Calculated properties

- clean Ru(0001) surface, reaction HfCp2Me2 → C12H15Hf* + H* (by C-H scission; HfCp2Me2 = bis(cyclopentadienyl)dimethylhafnium) at a full inhibitor layer of 3-hexyne (bound by hexyne → C6H9* + ½ H2; 3.2 per nm²), 1.57 nm² supercell, gas pressure 10 Pa: transition-state theory on optB88-vdW//r2SCAN+rVV10 (remark: not checked against measurements; the inhibitors move aside, over an unknown barrier; with estimated vibrations) k_B T² d ln k/dT for the reaction from the adsorbed state at 250 °C 2.64 eV, log10(k/s⁻¹) from the adsorbed state at 250 °C -14.9, decadic logarithm of the reverse reaction rate constant, k in s⁻¹, at 250 °C 3.8, decadic logarithm of the reaction probability per incident molecule at 250 °C -25.9
- clean TiN(100), reaction Ru(chd)(CO)3 → Ru(chd)(CO)2* + CO* (Ru(chd)(CO)3 = tricarbonyl(1,3-cyclohexadiene)ruthenium) at a full inhibitor layer of 3-hexyne (bound by hexyne → C6H9* + ½ H2; 2.8 per nm²), 1.78 nm² supercell, gas pressure 10 Pa: transition-state theory on optB88-vdW//r2SCAN+rVV10 (remark: not checked against measurements; from a constrained structure, not a true saddle; with estimated vibrations) k_B T² d ln k/dT for the reaction from the adsorbed state at 250 °C 1.29 eV, log10(k/s⁻¹) from the adsorbed state at 250 °C 0.7, decadic logarithm of the reverse reaction rate constant, k in s⁻¹, at 250 °C 11.2, log10 of the one-way (forward) rate per site in s⁻¹ at 250 °C, with no reverse reaction -8.2
- OH-terminated amorphous HfO2 (6.7 OH nm⁻²), reaction O-H* + ZrCl4 → O-ZrCl3* + HCl at a full inhibitor layer of aniline (bound by aniline + OH* → C6H6N* + H2O; 4.2 per nm²), 1.19 nm² supercell, gas pressure 10 Pa: transition-state theory on rev-vdW-DF2//r2SCAN+rVV10 (remark: not checked against measurements; one patch of a glass that a learned potential made; with estimated vibrations) k_B T² d ln k/dT for the reaction from the adsorbed state at 250 °C 1.33 eV, log10(k/s⁻¹) from the adsorbed state at 250 °C 0.2, decadic logarithm of the reverse reaction rate constant, k in s⁻¹, at 250 °C 1.4, decadic logarithm of the reaction probability per incident molecule at 250 °C -13.8
- bare Cu(110), reaction Ru(tmm)(CO)3 → Ru(CO)3* + tmm* (Ru(tmm)(CO)3 = tricarbonyl(trimethylenemethane)ruthenium), 1.08 nm² cell, gas at 10 Pa: transition-state theory on rev-vdW-DF2//r2SCAN+rVV10 (remark: this method missed its lab check on sticking probabilities; a higher saddle may lie on the way; crowded by its periodic images; the adsorbed molecule has a nearly broken bond) k_B T² d ln k/dT for the reaction from the adsorbed state at 250 °C 0.33 eV, log10(k/s⁻¹) from the adsorbed state at 250 °C 10.5, log10 of the one-way (forward) rate per site in s⁻¹ at 250 °C, with no reverse reaction 4.2
- methylated amorphous SiO2 with 2.8 Si-CH3/nm² and 1.4 OH/nm² (model of SiOCH), reaction O-H* + Al(iBu)3 → O-Al(iBu)2* + isobutane (Al(iBu)3 = triisobutylaluminium) at a full inhibitor layer of (dimethylamino)trimethylsilane (bound by SiMe3(NMe2) + H* → SiC3H9* + C2H7N; 0.7 per nm²), 1.45 nm² supercell, gas pressure 10 Pa: transition-state theory on ωB97M-V//r2SCAN+rVV10 (remark: not checked against measurements; one patch of a glass that a learned potential made; the slab may have a lower form; with estimated vibrations) k_B T² d ln k/dT for the reaction from the adsorbed state at 250 °C 1.50 eV, log10(k/s⁻¹) from the adsorbed state at 250 °C -2.8, decadic logarithm of the reverse reaction rate constant, k in s⁻¹, at 250 °C -11.8, log10 k in s⁻¹ for the product desorption step at 250 °C 12.7, decadic logarithm of the reaction probability per incident molecule at 250 °C -14.0
- clean W(110) surface, reaction [C4H9S]* + W(CO)6 → [C4H9S]W(CO)5* + CO at a full inhibitor layer of butanethiol (bound by BuSH → C4H9S* + ½ H2; 6.1 per nm²), 1.48 nm² supercell, gas pressure 10 Pa: transition-state theory on optB88-vdW//r2SCAN+rVV10 (remark: not checked against measurements; a higher saddle may lie on the way; from a constrained structure, not a true saddle; the true top may be higher; with estimated vibrations) k_B T² d ln k/dT for the reaction from the adsorbed state at 250 °C 3.89 eV, log10(k/s⁻¹) from the adsorbed state at 250 °C -28.8, decadic logarithm of the reaction probability per incident molecule at 250 °C -42.1
- wurtzite CoO(0001) with 5.7 bridging OH per nm² (a model of cobalt's native oxide), reaction O-H* + HfCl4 → O-HfCl3* + HCl at a full inhibitor layer of 3-hexyne (bound by hexyne + H* → C6H11*; 2.8 per nm²), 1.40 nm² cell, gas at 10 Pa: transition-state theory on optB88-vdW//r2SCAN+rVV10 (remark: not checked against measurements; from a constrained structure, not a true saddle; the true top may be higher; this method nearly closes the oxide's gap; with estimated vibrations) k_B T² d ln k/dT for the reaction from the adsorbed state at 250 °C 0.80 eV, log10(k/s⁻¹) from the adsorbed state at 250 °C 4.0, decadic logarithm of the reaction probability per incident molecule at 250 °C -8.9
- clean Mo(110) surface, reaction [C4H9S]* + Si(NCO)4 → NCO* + [C4H9S]Si(NCO)3 at a full inhibitor layer of butanethiol (bound by BuSH → C4H9S* + ½ H2; 5.9 per nm²), 1.54 nm² supercell, gas pressure 10 Pa: transition-state theory on optB88-vdW//r2SCAN+rVV10 (remark: not checked against measurements; from a constrained structure, not a true saddle; its electronic state is in doubt; the top may be a constrained point on the way into the layer; with estimated vibrations) k_B T² d ln k/dT for the reaction from the adsorbed state at 250 °C 2.58 eV, log10(k/s⁻¹) from the adsorbed state at 250 °C -17.3